## Cs$_{4}$CaF$_{6}$ (R$\bar{3}$m, No. 166)
r²SCAN results
high-frequency dielectric constant ε$_{∞}$: 2.16
frequency of the lowest-lying optical mode: -64 cm-1
highest vibrational frequency: 394 cm-1

## In$_{5}$As$_{3}$Te$_{3}$ (Pmm2, No. 25)
HSE results
calculated bandgap energy: 0.14 eV

## RbNbO2Cl2 (P21/m), gap: HSE06, wavelength: 589, thickness: 500
r2SCAN+rVV10 with independent particles and HSE06's gap, where absorption reaches 1 per μm results
remark: by direct transitions alone, 0.16 eV above the indirect gap
absorption onset (α = 1 μm⁻¹): 3.76 eV

## SrSnBrF$_{3}$ (P4/nmm, No. 129)
r2SCAN+rVV10 results
calculated bandgap energy: 3.18 eV

## RbAlTiO$_{4}$ (Pna2$_{1}$, No. 33)
r²SCAN results
calculated bandgap energy: 5.16 eV

## Mg$_{2}$BeBr$_{6}$ (P$\bar{3}$1m, No. 162)
rev-vdW-DF2 results
ΔE$_{f}$: -1.28 eV per atom

## AcRhC (P42/mmc)
GGA-PBEsol results
ΔE$_{f}$: -0.24 eV per atom

## NaCuTe (P4/nmm)
r2SCAN with spin-orbit coupling results
spin splitting at the top of the valence band with the r2SCAN meta-GGA: 0.000 meV
r2SCAN-calculated Rashba SOC parameter α of the VB edge: 0.00 eV Å
spin splitting at the bottom of the conduction band with the r2SCAN meta-GGA: 0.000 meV
r2SCAN Rashba coefficient α$_{R}$ at the CBM: 0.00 eV Å
r2SCAN VBM valley splitting: 0.000 meV